We ran r²SCAN on BaRh2Si2 in Fddd and found that its colour CIELAB (L*) is 68, its colour CIELAB (a*) is 4, its colour CIELAB (b*) is 3 and its colour CIELAB (C*) is 5. When Ti3Ni7P4 in C2/m is calculated with r²SCAN, the colour CIELAB (L*) is 78, the colour CIELAB (a*) is 0.00, the colour CIELAB (b*) is 2 and the colour CIELAB (C*) is 2. We ran r²SCAN on scandium trialuminide in P6_3/mmc and found that its colour CIELAB (L*) is 82, its colour CIELAB (a*) is -2, its colour CIELAB (b*) is 1 and its colour CIELAB (C*) is 2. When SrLaAg2Ge2 in P-3m1 is calculated with r²SCAN, the colour CIELAB (L*) is 75, the colour CIELAB (a*) is 2, the colour CIELAB (b*) is 12 and the colour CIELAB (C*) is 12. When YRhAl2 in Cmcm is calculated with r²SCAN, the colour CIELAB (L*) is 78, the colour CIELAB (a*) is 4, the colour CIELAB (b*) is 6 and the colour CIELAB (C*) is 7. When Y4N3F in Cmmm is calculated with r²SCAN, the colour CIELAB (L*) is 66, the colour CIELAB (a*) is 17, the colour CIELAB (b*) is 44 and the colour CIELAB (C*) is 47. We ran r²SCAN on FeZn2Al in I4/mmm and found that its colour CIELAB (L*) is 79, its colour CIELAB (a*) is 0.00, its colour CIELAB (b*) is -5 and its colour CIELAB (C*) is 5. We ran r²SCAN on LaPd8Al4 in I4/mmm and found that its colour CIELAB (L*) is 80, its colour CIELAB (a*) is 3, its colour CIELAB (b*) is 5 and its colour CIELAB (C*) is 6.